Simulation summary

When out-diffusion of oxygen at the (100) face of iridium (areal density 1.7 O atoms/nm², from the strongest binding site no more than 2.15 Å below the surface to the strongest one on it) is calculated with RPBE + harmonic transition-state theory on rescaled rev-vdW-DF2 geometries and vibrations (remark: the same calculation in rev-vdW-DF2 missed its lab check; the real surface reconstructs, unlike this one), the log10 k (k in s⁻¹) at 200 °C is 12.6, the log10 k (k in s⁻¹) at 300 °C is 12.7 and the log10 k (k in s⁻¹) at 400 °C is 12.8. We ran transition-state theory on r²SCAN+rVV10 on the reaction Si-O + CH3OH → Si-OCH3 + H-O of one molecule with one Si-O bond in organosilicate glass (SiCOH) with one methyl group to each Si (modelled as Si22C22O33H66) (at one 1.63 Å bond picked for a low product, with the attacked Si bonded to 4 O, and the leaving O to 2 Si at an angle of 128° to the bond) (remark: not checked against measurements; the glass is a bond-switching model; may be several orders of magnitude too high; no tunnelling or back reaction) and found that its common logarithm of the rate constant in s⁻¹ at T = 25 °C, given a molecule neighboring the bond is -15.9 and its log10 of the rate in s⁻¹, normalized per bond, at the equilibrium gas loading for 1 bar and 25 °C is -24.3. We ran rev-vdW-DF2 + harmonic transition-state theory on inward diffusion of C on N-terminated ε-TaN (10-11) (1.2 carbon atoms nm⁻², surface to subsurface (depth ≤ 2.15 Å), most stable site in each region) (remark: not checked against measurements; rough, as the saddle is mainly a motion of other atoms) and found that its log10 k (k in s⁻¹) at 200 °C is -6.5, its log10 k (k in s⁻¹) at 300 °C is -3.1 and its log10 k (k in s⁻¹) at 400 °C is -0.7. When out-diffusion of oxygen at the (111) face of rhodium (O coverage 14.2 atoms/nm² (8 per cell), most weakly bound atom moving from its most stable subsurface site (depth ≤ 2.15 Å) to its most stable surface site, the rest staying adsorbed) is calculated with r²SCAN+rVV10 + harmonic transition-state theory on rescaled rev-vdW-DF2 geometries and vibrations (remark: not checked against measurements; the slab may have a lower magnetic state; the saddle leads to a state with a displaced host atom), the log10 k (k in s⁻¹) at 200 °C is -0.2, the log10 k (k in s⁻¹) at 300 °C is 2.2 and the log10 k (k in s⁻¹) at 400 °C is 3.9. We ran RPBE + harmonic transition-state theory on rescaled rev-vdW-DF2 geometries and vibrations on diffusion of subsurface N toward the stepped Mo(321) surface (N coverage 10.8 atoms/nm² (6 per cell), most weakly bound atom moving from its most stable subsurface site (depth ≤ 2.15 Å) to its most stable surface site, the rest staying adsorbed) (remark: not checked against measurements; metastable, as a structure with another adatom moved lies lower; a whole plane shifted sideways, so it may depend on the slab's size) and found that its log10 k (k in s⁻¹) at 200 °C is -0.1, its log10 k (k in s⁻¹) at 300 °C is 2.2 and its log10 k (k in s⁻¹) at 400 °C is 3.9. We ran RPBE + harmonic transition-state theory on rescaled rev-vdW-DF2 geometries and vibrations on out-diffusion of C toward the ferromagnetic Ni(111) surface (areal density 2.1 C atoms/nm², from the strongest binding site no more than 2.15 Å below the surface to the strongest one on it) (remark: the same calculation in rev-vdW-DF2 missed its lab check) and found that its log10 k (k in s⁻¹) at 200 °C is 0.9, its log10 k (k in s⁻¹) at 300 °C is 3.0 and its log10 k (k in s⁻¹) at 400 °C is 4.5. When the reaction Si-O + HBr → Si-Br + H-O of one molecule with one Si-O bond in glassy SiO_x at x = 1.75 (Si40O70 structural model) (for cleavage of one representative 1.63 Å bond between the attacked Si, bound to 3 O and 1 Si, and the leaving O, bridging 2 Si at 147°) is calculated with transition-state theory on r²SCAN+rVV10 (remark: not checked against measurements; the glass is a bond-switching model; may be several orders of magnitude too high; the attacked bond doesn't fully break; a higher saddle may lie on the way; no tunnelling or back reaction), the common logarithm of the rate constant in s⁻¹ at T = 25 °C, given a molecule neighboring the bond is 1.3 and the log10 of the rate in s⁻¹, normalized per bond, at the equilibrium gas loading for 1 bar and 25 °C is -20.9. When O in-diffusion at the Si/Ti-terminated C54-TiSi2(131) surface (axes a < b < c, the most weakly bound atom of an adsorbed layer of 5.4 O atoms/nm² (4 per cell), with the others left on the surface, from its most stable site on the surface to that up to 2.15 Å deep) is calculated with RPBE + harmonic transition-state theory on rescaled rev-vdW-DF2 geometries and vibrations (remark: not checked against measurements; a lower route may have been missed; the saddle leads to a state with another adatom moved), the log10 k (k in s⁻¹) at 200 °C is -7.8, the log10 k (k in s⁻¹) at 300 °C is -4.2 and the log10 k (k in s⁻¹) at 400 °C is -1.6. When the reaction S-S + HBr → S-Br + H-S of one molecule with one S-S bond in a-GeS2 (representative site, S–S bond 2.06 Å, attacked S bound to 1 S and 1 Ge, leaving S bound to 1 S and 1 Ge at 94° to the bond) is calculated with transition-state theory on r²SCAN+rVV10 (remark: not checked against measurements; a learned potential made the glass; may be several orders of magnitude too high; no tunnelling or back reaction), the common logarithm of the rate constant in s⁻¹ at T = 25 °C, given a molecule neighboring the bond is -15.9 and the log10 of the rate in s⁻¹, normalized per bond, at the equilibrium gas loading for 1 bar and 25 °C is -16.9. We ran r²SCAN+rVV10 + harmonic transition-state theory on rescaled rev-vdW-DF2 geometries and vibrations on outward diffusion of S at the Si-terminated NiSi2(111) surface (2.0 S atoms/nm², from its most stable site up to 2.58 Å deep to that on the surface) (remark: not checked against measurements; a host atom moved far off its site; metastable, as a structure with a displaced host atom lies lower; the saddle leads to a state with a displaced host atom) and found that its log10 k (k in s⁻¹) at 200 °C is 11.9, its log10 k (k in s⁻¹) at 300 °C is 12.1 and its log10 k (k in s⁻¹) at 400 °C is 12.3.